H interstitial near the nitrided SiO2/4H-SiC interface on the polar faces, defect 3.5 Å deep in amorphous SiO2 from interface no. 1, nitridated SiO2 on the Si face of (0001) 4H-SiC, bonding to 1 O at net charge +1 and 1 Si at -1
functional: TASK
remark: one site in one model; a metastable level in HSE06; the same calculation in HSE06 missed its lab check
Et − Ev (0/-1), 4H-SiC: 1.26 eV

(111)-oriented TiN with O on every N site of the next growth layer and H attached to one of every three such O atoms, Cl atom (bonded to B; accepting an H bond from O; one of 3 alike) of intact adsorbed BCl3, surface concentration Γ = 1.08 nm⁻²
functional: r2SCAN ΔSCF on r2SCAN+rVV10 geometries
remark: its lab check passed, but had no case like this; an idealized termination
Cl 2p3/2 BE (vs. EF, one-point calibration to experiment): 199.32 eV

monoclinic HfO2(010) between TiN(001) electrodes with 7.5 more O per nm², O atom (bonded to 3 Hf at 2.07 to 2.23 Å and 1 La at 2.30 Å; bonded to the added La; 4.8 Å into the monoclinic HfO2(010) from the electrode's outer plane) at La on Hf's site (3.0 Å into the monoclinic HfO2(010) from the electrode's outer plane) in a stack
functional: PBEsol ΔSCF on r2SCAN geometries
remark: atoms' shifts narrowly missed their lab check; one small model of the interface; includes a wider rearrangement of the stack; the shift's zero is unsure by a few tenths of an eV
O 1s CLS vs. the average BE 3–5.5 Å from the metal in defect-free m-HfO2(010): -0.36 eV
initial-state contribution to the O 1s core-level shift relative to the average line 3 to 5.5 Å from the metal in defect-free monoclinic HfO2(010): -0.38 eV
final-state part of the O 1s CLS vs. the mean line in pristine m-HfO2(010) at 3–5.5 Å from the metal: 0.02 eV

a-Ga2O3, O atom (bonded to 3 Ga; 2.50 Å from the defect) at interstitial H (charge +1; as a hydroxyl; nearest metals Ga at 2.2 Å, Ga at 2.3 Å, Ga at 2.6 Å, Ga at 2.9 Å and Ga at 2.9 Å)
functional: LAK on r2SCAN geometries
remark: such values missed their lab check; a learned potential made the glass; includes a lasting rearrangement of the glass
oxygen-17 quadrupolar coupling C_Q: 5.24 MHz

InGaZnO4 quenched into the amorphous state at 3 K ps⁻¹, O atom (bonded to 2 In and 2 Zn; to 1 In and 2 Zn without the defect; 3.79 Å from the defect) at an O vacancy holding one H (charge +1; as H on metal; the missing O was bonded to 2 Ga and 1 Zn; nearest metals Ga at 1.7 Å, Zn at 1.8 Å, Ga at 2.1 Å, Zn at 3.6 Å and In at 3.6 Å)
functional: LAK on r2SCAN geometries
remark: such values missed their lab check; a learned potential made the glass; includes a lasting rearrangement of the glass
oxygen-17 quadrupolar coupling C_Q: -2.05 MHz

reaction cyclo[CH2CHCHCHCHCH]* → C6H6* + H* on Si-terminated C49-TiSi2(021) (axes a < c < b)
functional: harmonic transition-state theory on rev-vdW-DF2
remark: this method missed its lab check on barriers
log10(k_rev/s⁻¹) at 300 °C, per site at unit coverages: 2.8

the gas-phase reaction Si(NMe2)3(OSiMe3) → Si(NMe2)3 + OSiMe3
functional: r2SCAN-D4//PBE0-D3(BJ)
remark: not checked against measurements
bond dissociation enthalpy at 298 K: 550.2 kJ mol⁻¹

non-crystalline SiO2 with 4.1 surface OH groups per square nanometer, reaction O-[C4H12NSi]* + Zr(NMe2)4 → O-Zr(NMe2)3* + [C4H12NSi]NMe2 (Zr(NMe2)4 = tetrakis(dimethylamido)zirconium) at a full inhibitor layer of bis(dimethylamino)dimethylsilane (bound by SiMe2(NMe2)2 + H* → SiC4H12N* + C2H7N; 2.1 per nm²), less one molecule per cell,, 1.45 nm² periodic slab model
functional: ωB97M-V//r2SCAN+rVV10
remark: not checked against measurements; one patch of a glass that a learned potential made; the reference layer relaxed to a lower form; the slab has a lower form
saddle-point energy relative to the isolated reactants: 0.36 eV
barrier height measured from the adsorbed state: 1.26 eV
energy of the adsorbed products relative to the separated reactants: -1.21 eV
net reaction energy with reactants and products at infinite separation: -0.47 eV

NH2/NH-terminated amorphous Si3N4 (4.3 NH2/nm², 4.3 NH/nm²), reaction FC6H4NH2 → C6H5FN* + H* (by N-H scission, opening one of the surface's Si-N bonds), 1.16 nm² periodic slab model
functional: rev-vdW-DF2//r2SCAN+rVV10
remark: not checked against measurements; its edge-sharing tetrahedra may be unusually reactive; one patch of a glass that a learned potential made; the slab has a lower form
energy of the adsorbed products relative to the separated reactants: -0.64 eV

the gas-phase reaction Hf(CH2SiMe3)(NMe2)3 → Hf(NMe2)3 + CH2SiMe3
functional: a collision-limit estimate on r2SCAN-D4//PBE0-D3(BJ)
remark: not checked against measurements
upper bound on log10(k∞/s⁻¹) at 200 °C: -14.6
upper bound on log10(k∞/s⁻¹) at 300 °C: -8.4
upper bound on log10(k∞/s⁻¹) at 400 °C: -4.1

SiH4 on unpassivated IrO2(110), coverage 0.83 per nm², reacted: split into SiH2 (on Ir and O), H (on O) and H (on Ir), 2 Si-H bonds opened
functional: RPBE
remark: the same calculation in r2SCAN+rVV10 missed its lab check; the thin slab distorts; other products may be lower
reactive adsorption energy E_ads vs. gas-phase adsorbate (more negative = stronger binding): -3.53 eV

scission of surface-bound Mo(C6H6)(CO) into surface-bound Mo(C6H6) and CO on Mo(110)
functional: r2SCAN+rVV10//rev-vdW-DF2
remark: this method puts whole depositions too far uphill; close to its periodic image, so may depend on the cell's size
reaction energy at infinite separation of the adsorbed species: 0.64 eV

Ru(0001) (clean surface), reaction C4H9S* + NH3 → BuSH + NH2* at a full inhibitor layer of butanethiol (bound by BuSH → C4H9S* + ½ H2; 5.7 per nm²), in-plane cell area 1.57 nm², pressure of the gas 10 Pa
functional: transition-state theory on r2SCAN+rVV10
remark: this method missed its lab check on layers' densities and losses; a higher saddle may lie on the way
log10 of the reverse rate constant in s⁻¹ at 250 °C: 10.3
log10 of the reactive sticking coefficient at 250 °C: -15.5

otherwise H-terminated 4H-SiC(11-20), reaction CH3* + H* → CH4(g) (recombinative desorption) at two bonded surface atoms (Si-CH3 and C-H), 1.07 nm² simulation cell
functional: r2SCAN+rVV10
TS distance between the C and H atoms that become bonded: 1.32 Å
transition-state interatomic distance of the Si–C bond broken in the reaction: 2.14 Å
transition-state interatomic distance of the C–H bond broken in the reaction: 1.64 Å
lower bound on the imaginary vibrational wavenumber of the transition state: 1246 1/cm

non-crystalline In–Ga–Zn oxide with [In]:[Ga]:[Zn] = 3:1:2, O atom (bonded to 1 Ga and 2 Zn at 1.86 to 1.94 Å), defect-free quenched configuration #5
functional: r2SCAN with semicore states
remark: such values missed their lab check; a learned potential made the glass
oxygen-17 quadrupolar coupling C_Q: 5.07 MHz

Ta_Si defect 3.1 Å beneath the Ni-terminated (100) surface of δ-Ni2Si, crystal axes b, a, c in order of increasing length
functional: r2SCAN+rVV10 on rescaled rev-vdW-DF2 geometries
remark: the same calculation in rev-vdW-DF2 missed its lab check on pure metals; reference state: metastable, as a structure with a displaced host atom lies lower
segregation energy relative to the equivalent site 3.5 Å below the surface (negative if this site is favored): -0.05 eV